DFT results

HfZr3As4 (P3m1)
functional: r²SCAN
resistivity times mean free path along worst axis: 41.2 ×10⁻¹⁶ Ω m²

Ba2Pt4Ga3Ge (P-4m2)
functional: r²SCAN
width of hyperbolic range: 0.00 eV
mean interband ε2 from 800 to 2500 nm: 37

LaRhAl (Pnma)
functional: r²SCAN
mean Bader charge (La): 1.26 e
mean Bader charge (Rh): -2.24 e
mean Bader charge (Al): 0.98 e

YAsSe4 (P-1)
functional: r2SCAN+rVV10 shifted to the HSE06 gap
computed onset above band gap: 0.37 eV
onset of direct absorption at 10 per μm: 2.37 eV
direct absorption at 589 nm: 5.6 per μm
efficiency of an ideal solar cell 0.5 μm thick by direct absorption: 24.2 %

CoNiP (Pnma)
functional: HSE06
computed band gap: 0.0 eV

Ba6N3ClF2 (P-3m1)
functional: r2SCAN+rVV10
field gradient Vzz (Cl): 1.52 ×10²¹ V/m²
field gradient's asymmetry (Cl): 0.00
quadrupole coupling size (Cl): 3.00 MHz
highest NQR line (Cl): 1.50 MHz
field gradient Vzz (F): -0.49 ×10²¹ V/m²
field gradient's asymmetry (F): 0.00

C6H8Cl2O4Pb2 (P2_1/c)
functional: r2SCAN+rVV10
electron mass (at 4° from c): 0.57 m_e
electron mass (at 4° from the normal to the bc plane): 1.6 m_e
electron mass (along b): 13 m_e

Fe2HfSn (Fm-3m)
functional: r²SCAN
nearest neighbours (Fe–Hf): 2.73 Å
nearest neighbours (Fe–Sn): 2.73 Å

Na2ScPuSe4 (P2/m)
functional: r2SCAN+rVV10 shifted to the HSE06 gap
computed onset above band gap: 0.27 eV
onset of direct absorption at 10 per μm: 2.43 eV
direct absorption at 589 nm: 6.0 per μm
efficiency of an ideal solar cell 0.5 μm thick by direct absorption: 23.5 %

Sr2ZnP2 (Ibam)
functional: r2SCAN+rVV10
bulk over shear modulus: 1.79
longitudinal sound speed: 4.91 km/s
transverse sound speed: 2.78 km/s
mean sound speed: 3.09 km/s
Debye temperature: 316 K
minimum lattice thermal conductivity: 0.69 W/(m K)

CaScH5 (C2/c)
functional: r²SCAN
electron density of states mass: 3.4 m_e
effective density of conduction states at 300 K: 1.5e+20 per cm³
distance to the next conduction band: 1.10 eV
hole mass: 0.78 m_e
hole density of states mass: 0.77 m_e
effective density of valence states at 300 K: 1.7e+19 per cm³

Sr3Pd4Zn4 (I-43m)
functional: r²SCAN
unscreened plasma energy of free electrons: 3.77 eV
lowest plasmon: 8.03 eV
plasmonic quality −ε1/ε2 at 633 nm: 0.71
sunlight absorbed by an opaque piece: 37 %
daylight through a 10 nm film: 43 %
mean interband ε2 from 800 to 2500 nm: 36

HfNF (R-3m)
functional: r²SCAN
hole mass (in the ab plane): 0.94 m_e

CrCoSi (Pnma)
functional: r²SCAN
mean electron effective mass: 4.00 m_e

Ba4ZnAl3 (Pmm2)
functional: r²SCAN
elastic constant (C11): 68.6 GPa
elastic constant (C12): 4.0 GPa
elastic constant (C13): 9.4 GPa
elastic constant (C22): 45.7 GPa
elastic constant (C23): 20.2 GPa
elastic constant (C33): 33.0 GPa

Y2Mo4O15 (P2_1/c)
functional: r²SCAN
bulk modulus: 47 GPa

SrCaZnBi2 (Cmc2_1)
functional: r2SCAN+rVV10
shear modulus: 24.5 GPa
Young's modulus: 60.5 GPa
Poisson ratio: 0.23
density: 6.59 g/cm³
hydrostatic bulk modulus: 36.4 GPa
universal anisotropy index: 0.64

Ca2Pd3Zn (R-3m)
functional: r²SCAN
formation energy: -0.7 eV/atom

La3AgN (Pnma)
functional: r2SCAN+rVV10
states at the Fermi level per eV per atom of its element (La 5d): 0.79
states at the Fermi level per eV per atom of its element (La 4f): 0.054
states at the Fermi level per eV per atom of its element (Ag 4d): 0.074
states at the Fermi level per eV per atom of its element (N 2p): 0.047

CaLaMg2Ni (P4/mmm)
functional: r²SCAN
wavelength (dip in reflectance): 390 nm
reflectance (dip in reflectance): 48 %

CoCrS2 (P-4m2)
functional: r2SCAN+rVV10
electrons per atom (filled shells, Co 3d): 7.7
band centre from the Fermi level (filled shells, Co 3d): -2.35 eV
electrons per atom (filled shells, Cr 3d): 5.0
band centre from the Fermi level (filled shells, Cr 3d): -2.67 eV
electrons per atom (filled shells, S 3p): 4.6
band centre from the Fermi level (filled shells, S 3p): -4.58 eV

Co2MnSe4 (Fd-3m)
functional: r²SCAN
elastic constant (C11): 128 GPa
elastic constant (C12): 65.4 GPa
elastic constant (C44): 46.0 GPa

MgTiCuIn (P4mm)
functional: r²SCAN
shear modulus: 45.4 GPa
Young's modulus: 115 GPa
Poisson ratio: 0.27
density: 5.90 g/cm³
hydrostatic bulk modulus: 81.6 GPa
universal anisotropy index: 0.43

Mn2FeAl (Pmmm)
functional: r²SCAN
shear modulus: 63.4 GPa
Young's modulus: 156 GPa
Poisson ratio: 0.23
density: 6.02 g/cm³
hydrostatic bulk modulus: 95.0 GPa
universal anisotropy index: 3.4